Calculated properties

Within PET-OMat-S (machine-learned potential), Ni4ZnGaN2 (P-6m2) is found to have a mean atomic volume of 11 Å^3/atom.
Within PBEsol+SOC, orthorhombic PtLi (Pmmn) (on the lattice of PtPd) is found to have a density of states within about 0.2 eV of the Fermi energy of 0.615 states/eV per atom.
CsCdCO3F (P-6m2) was studied in SevenNet-0+D3(BJ) (machine-learned potential), where its formation energy per atom equals -1.8 eV atom⁻¹.
Within GFN1-xTB (tight binding), RhPd8 (I4/mmm) (+1.5% biaxial strain in the (001) plane) is found to have an E_strained − E_unstrained of 0.479 meV per atom and a mean in-plane stress (negative in compression) of 0.468 GPa.